compound, space group, system, functional, remark, result
α-Ga₂O₃, -, "As(Ga), isotropic average, with 1e20 neutral defects per cm³", r2SCAN + T-matrix and Boltzmann transport, this method missed its lab check; may not be converged in the phonon mesh, LTC at 300 K with the defect modelled solely by its mass difference ΔM 16.3 W m⁻¹ K⁻¹; lattice thermal conductivity at 300 K with defect scattering from force-constant changes only 14.1 W m⁻¹ K⁻¹
4H-SiC, -, "C vacancy, 4H structure, k site of the C sublattice, defect charge +2, phonon-carrier scattering excluded, isotropic average", r2SCAN + T-matrix and Boltzmann transport, this method missed its lab check on dopants that give free carriers; the defect's scattering is probably a little low; a lower structure may have been missed; this charge state may not be the stable one, "k_L (300 K, defect conc. 1e17 cm⁻³) 427 W m⁻¹ K⁻¹; phononic thermal conductivity at 300 K with 1 × 10¹⁸ defects per cubic centimeter 413 W m⁻¹ K⁻¹; phononic thermal conductivity at 300 K with 1 × 10¹⁹ defects per cubic centimetre 337 W m⁻¹ K⁻¹; lattice thermal conductivity at 300 K for a defect concentration of 1 × 10²⁰ cm⁻³ 188 W m⁻¹ K⁻¹"
rhombohedral ZnInGaO₄, No. 160, "Al(In), ordered approximant, 1×10²⁶ neutral defects/m³", PBEsol (partly with r2SCAN force constants) + T-matrix and Boltzmann transport, "the same calculation in r2SCAN missed its lab check; the real, disordered material conducts heat much less well", in-plane (⊥ c) lattice thermal conductivity at 300 K 23.4 W m⁻¹ K⁻¹; phonon thermal conductivity parallel to the c-axis at T = 300 K 17.6 W m⁻¹ K⁻¹
alpha-Ge, -, -, HSE06 (partly with r2SCAN force constants) + Boltzmann transport (3- and 4-phonon scattering), only informally compared with measurements, "κ_L (300 K, isotopically pure) 75.5 W m⁻¹ K⁻¹"
sapphire (Al₂O₃), -, "P(Al), charge state +2, free-carrier scattering neglected, defect concentration 1 × 10²⁰ cm⁻³, directionally averaged", r2SCAN + T-matrix and Boltzmann transport, this method missed its lab check on dopants that give free carriers, LTC at 300 K with the defect modelled solely by its mass difference ΔM 39.4 W m⁻¹ K⁻¹
w-AlN, -, "Oᵢ, q = +1, S = 1/2, no electron-phonon scattering, orientational average", PBEsol (partly with r2SCAN force constants) + T-matrix and Boltzmann transport, the same calculation in r2SCAN missed its lab check on dopants that give free carriers; the defect's scattering is probably a little low; leaves out scattering by the defect's spin or reorientation, "k_L (300 K, defect conc. 1e17 cm⁻³) 312 W m⁻¹ K⁻¹; phononic thermal conductivity at 300 K with 1 × 10¹⁸ defects per cubic centimeter 307 W m⁻¹ K⁻¹; phononic thermal conductivity at 300 K with 1 × 10¹⁹ defects per cubic centimetre 268 W m⁻¹ K⁻¹; lattice thermal conductivity at 300 K for a defect concentration of 1 × 10²⁰ cm⁻³ 157 W m⁻¹ K⁻¹; lattice thermal conductivity κ_L (300 K, 1e21 defects/cm³) 60.4 W m⁻¹ K⁻¹"
wurtzite GaN, No. 186, "La(Ga), isotropic average, with 1e20 neutral defects per cm³", PBEsol (partly with r2SCAN force constants) + T-matrix and Boltzmann transport, "the same calculation in r2SCAN missed its lab check; from a small supercell, whose images affect the defect strongly", lattice thermal conductivity κ_L at 300 K for a boundary mean free path of 20 nm 15.9 W m⁻¹ K⁻¹; lattice thermal conductivity κ_L at 300 K for a boundary mean free path of 100 nm 33.6 W m⁻¹ K⁻¹; lattice thermal conductivity κ_L at 300 K for a boundary mean free path of 1000 nm 55.0 W m⁻¹ K⁻¹
monoclinic HfO₂, -, "C(Hf), charge state 0, off-center C resembling a vacancy-interstitial pair, directional average", HSE06 (partly with r2SCAN force constants) + T-matrix and Boltzmann transport, the same calculation in r2SCAN missed its lab check; the host's anharmonic force constants fit less well than usual, "k_L (300 K, defect conc. 1e17 cm⁻³) 13.0 W m⁻¹ K⁻¹; phononic thermal conductivity at 300 K with 1 × 10¹⁸ defects per cubic centimeter 13.0 W m⁻¹ K⁻¹; phononic thermal conductivity at 300 K with 1 × 10¹⁹ defects per cubic centimetre 12.5 W m⁻¹ K⁻¹; lattice thermal conductivity at 300 K for a defect concentration of 1 × 10²⁰ cm⁻³ 9.41 W m⁻¹ K⁻¹; lattice thermal conductivity κ_L (300 K, 1e21 defects/cm³) 4.39 W m⁻¹ K⁻¹"
zinc-blende GaAs, -, "Moᵢ, electrically neutral, 1x10^20 defects/cc", r2SCAN + T-matrix and Boltzmann transport, this method missed its lab check, lattice thermal conductivity κ_L at 300 K for a boundary mean free path of 20 nm 4.90 W m⁻¹ K⁻¹; lattice thermal conductivity κ_L at 300 K for a boundary mean free path of 100 nm 8.79 W m⁻¹ K⁻¹; lattice thermal conductivity κ_L at 300 K for a boundary mean free path of 1000 nm 14.7 W m⁻¹ K⁻¹
beta-Si₃N₄, -, "Fe(Si), defects with charge -2 and 4 unpaired electrons, no phonon scattering by free carriers, mean over crystal directions", r2SCAN + T-matrix and Boltzmann transport, this method missed its lab check on dopants that give free carriers; the defect's scattering is probably a little low; leaves out scattering by the defect's spin or reorientation; may not be converged in the phonon mesh; this method makes the pure crystal's conductivity far too high, "k_L (300 K, defect conc. 1e17 cm⁻³) 204 W m⁻¹ K⁻¹; phononic thermal conductivity at 300 K with 1 × 10¹⁸ defects per cubic centimeter 194 W m⁻¹ K⁻¹; phononic thermal conductivity at 300 K with 1 × 10¹⁹ defects per cubic centimetre 146 W m⁻¹ K⁻¹; lattice thermal conductivity at 300 K for a defect concentration of 1 × 10²⁰ cm⁻³ 66.7 W m⁻¹ K⁻¹"
zinc-blende GeSi, F-43m, "B on Ge's site, ordered model, charge -1, no free-carrier scattering, 1e20 defects/cm³", PBEsol (partly with r2SCAN force constants) + T-matrix and Boltzmann transport, "the same calculation in r2SCAN missed its lab check on dopants that give free carriers; the real, disordered material conducts heat much less well", LTC at 300 K with the defect modelled solely by its mass difference ΔM 74.5 W m⁻¹ K⁻¹; lattice thermal conductivity at 300 K with defect scattering from force-constant changes only 84.7 W m⁻¹ K⁻¹
zinc-blende GaP, No. 216, "Fᵢ, charge state -1, free-carrier scattering neglected, defect concentration 1 × 10²⁰ cm⁻³", HSE06 (partly with r2SCAN force constants) + T-matrix and Boltzmann transport, the same calculation in r2SCAN missed its lab check on dopants that give free carriers; the defect's scattering is probably a little low, κ_lat at 300 K with defect-induced IFC changes alone (defect mass set to zero) 51.6 W m⁻¹ K⁻¹
MgO, Fm-3m, "interstitial Fe, charge +2, 4 unpaired electrons, no free-carrier scattering, 1e20 defects/cm³", HSE06 (partly with r2SCAN force constants) + T-matrix and Boltzmann transport, the same calculation in r2SCAN missed its lab check on dopants that give free carriers; the defect's scattering is probably a little low; leaves out scattering by the defect's spin or reorientation, lattice thermal conductivity κ_L at 300 K for a boundary mean free path of 20 nm 13.9 W m⁻¹ K⁻¹; lattice thermal conductivity κ_L at 300 K for a boundary mean free path of 100 nm 19.8 W m⁻¹ K⁻¹; lattice thermal conductivity κ_L at 300 K for a boundary mean free path of 1000 nm 24.9 W m⁻¹ K⁻¹
bixbyite In2O3, Ia-3, "N on O's site, charge +3, 2 unpaired electrons, N relaxed off the site, no free-carrier scattering", HSE06 (partly with r2SCAN force constants) + T-matrix and Boltzmann transport, "the same calculation in r2SCAN missed its lab check on dopants that give free carriers; the defect's scattering is probably a little low; leaves out scattering by the defect's spin or reorientation; rough, as an atom is too loosely held to be harmonic", "k_L (300 K, defect conc. 1e17 cm⁻³) 12.7 W m⁻¹ K⁻¹; phononic thermal conductivity at 300 K with 1 × 10¹⁸ defects per cubic centimeter 12.6 W m⁻¹ K⁻¹; phononic thermal conductivity at 300 K with 1 × 10¹⁹ defects per cubic centimetre 11.8 W m⁻¹ K⁻¹; lattice thermal conductivity at 300 K for a defect concentration of 1 × 10²⁰ cm⁻³ 8.27 W m⁻¹ K⁻¹"
bromellite (BeO), -, "Ga(Be), charge state +1, free-carrier scattering neglected, defect concentration 1 × 10²⁰ cm⁻³, directionally averaged", HSE06 (partly with r2SCAN force constants) + T-matrix and Boltzmann transport, the same calculation in r2SCAN missed its lab check on dopants that give free carriers; the defect's scattering is probably a little low, lattice thermal conductivity at 300 K with defect scattering from force-constant changes only 272 W m⁻¹ K⁻¹
zinc-blende InAs, No. 216, "P(As), electrically neutral, 1x10^20 defects/cc", r2SCAN + T-matrix and Boltzmann transport, this method missed its lab check; the host's gap nearly or wholly closes in this functional, lattice thermal conductivity κ_L at 300 K for a boundary mean free path of 20 nm 3.21 W m⁻¹ K⁻¹; lattice thermal conductivity κ_L at 300 K for a boundary mean free path of 100 nm 7.15 W m⁻¹ K⁻¹; lattice thermal conductivity κ_L at 300 K for a boundary mean free path of 1000 nm 14.7 W m⁻¹ K⁻¹
cubic BAs, F-43m, "Sn on B's site, charge +1, no free-carrier scattering, 1e20 defects/cm³", HSE06 (partly with r2SCAN force constants) + T-matrix and Boltzmann transport, "the same calculation in r2SCAN missed its lab check on dopants that give free carriers; from a small supercell, whose images affect the defect strongly", lattice thermal conductivity κ_L at 300 K for a boundary mean free path of 20 nm 18.5 W m⁻¹ K⁻¹; lattice thermal conductivity κ_L at 300 K for a boundary mean free path of 100 nm 46.9 W m⁻¹ K⁻¹; lattice thermal conductivity κ_L at 300 K for a boundary mean free path of 1000 nm 86.5 W m⁻¹ K⁻¹
cubic BP, -, "Fᵢ, defect charge +1, carrier-phonon scattering not included", r2SCAN + T-matrix and Boltzmann transport, "this method missed its lab check on dopants that give free carriers; rough, as an atom is too loosely held to be harmonic; its structure depends on the supercell's size", "k_L (300 K, defect conc. 1e17 cm⁻³) 472 W m⁻¹ K⁻¹; phononic thermal conductivity at 300 K with 1 × 10¹⁸ defects per cubic centimeter 462 W m⁻¹ K⁻¹; phononic thermal conductivity at 300 K with 1 × 10¹⁹ defects per cubic centimetre 403 W m⁻¹ K⁻¹; lattice thermal conductivity at 300 K for a defect concentration of 1 × 10²⁰ cm⁻³ 246 W m⁻¹ K⁻¹; lattice thermal conductivity κ_L (300 K, 1e21 defects/cm³) 97.0 W m⁻¹ K⁻¹"
zinc-blende AlP, F-43m, "C on P's site, charge -1, no free-carrier scattering, 1e20 defects/cm³", HSE06 (partly with r2SCAN force constants) + T-matrix and Boltzmann transport, the same calculation in r2SCAN missed its lab check on dopants that give free carriers; the defect's scattering is probably a little low, lattice thermal conductivity κ_L at 300 K for a boundary mean free path of 20 nm 11.2 W m⁻¹ K⁻¹; lattice thermal conductivity κ_L at 300 K for a boundary mean free path of 100 nm 24.5 W m⁻¹ K⁻¹; lattice thermal conductivity κ_L at 300 K for a boundary mean free path of 1000 nm 47.6 W m⁻¹ K⁻¹
BN, F-43m, "Si on N's site, charge +2, 3 unpaired electrons, no free-carrier scattering, 1e20 defects/cm³", HSE06 (partly with r2SCAN force constants) + T-matrix and Boltzmann transport, "the same calculation in r2SCAN missed its lab check on dopants that give free carriers; the defect's scattering is probably a little low; leaves out scattering by the defect's spin or reorientation; from a small supercell, whose images affect the defect strongly", lattice thermal conductivity at 300 K with defect scattering from force-constant changes only 509 W m⁻¹ K⁻¹
C, Fd-3m, "interstitial Mn, charge +1, no free-carrier scattering", r2SCAN + T-matrix and Boltzmann transport, "this method missed its lab check on dopants that give free carriers; rough, as a distortion around the defect is nearly unstable", "k_L (300 K, defect conc. 1e17 cm⁻³) 2300 W m⁻¹ K⁻¹; phononic thermal conductivity at 300 K with 1 × 10¹⁸ defects per cubic centimeter 2030 W m⁻¹ K⁻¹; phononic thermal conductivity at 300 K with 1 × 10¹⁹ defects per cubic centimetre 1130 W m⁻¹ K⁻¹; lattice thermal conductivity at 300 K for a defect concentration of 1 × 10²⁰ cm⁻³ 333 W m⁻¹ K⁻¹"
wurtzite InN, -, "Mg(In), charge state -1, free-carrier scattering neglected, defect concentration 1 × 10²⁰ cm⁻³, directionally averaged", PBEsol (partly with r2SCAN force constants) + T-matrix and Boltzmann transport, the same calculation in r2SCAN missed its lab check on dopants that give free carriers; the defect's scattering is probably a little low; the host's gap nearly or wholly closes in this functional, lattice thermal conductivity at 300 K with defect scattering from force-constant changes only 93.3 W m⁻¹ K⁻¹
diamond cubic Si, -, "vanadium in an interstitial position, 1 × 10^20 defects per cm^3, each with charge +2 and 3 unpaired electrons, no phonon scattering by free carriers", r2SCAN + T-matrix and Boltzmann transport, this method missed its lab check on dopants that give free carriers; leaves out scattering by the defect's spin or reorientation, κ_lat at 300 K with defect-induced IFC changes alone (defect mass set to zero) 120 W m⁻¹ K⁻¹
zinc-blende AlSb, -, "As(Al), electrically neutral, 1x10^20 defects/cc", PBEsol (partly with r2SCAN force constants) + T-matrix and Boltzmann transport, "the same calculation in r2SCAN missed its lab check; from a small supercell, whose images affect the defect strongly", lattice thermal conductivity κ_L at 300 K for a boundary mean free path of 20 nm 3.67 W m⁻¹ K⁻¹; lattice thermal conductivity κ_L at 300 K for a boundary mean free path of 100 nm 6.88 W m⁻¹ K⁻¹; lattice thermal conductivity κ_L at 300 K for a boundary mean free path of 1000 nm 11.2 W m⁻¹ K⁻¹